Simulation summary

| Formula | Space group | Functional | Result |
|---|---|---|---|
| La3Pd4Cu2 | C2/m | DFT-r2SCAN | K0 85 GPa |
| La2Rh4Ge3P | P-4m2 | DFT-r2SCAN | Drude plasma energy ħΩ_p 3.75 eV; Fermi velocity vF (rms) 4.64 ×10⁵ m/s; bulk resistivity × electron mean free path 17.2 ×10⁻¹⁶ Ω m²; ωp,min 2.73 eV; maximum plasma frequency 4.17 eV; ρ0λ along the best axis 13.5 ×10⁻¹⁶ Ω m² |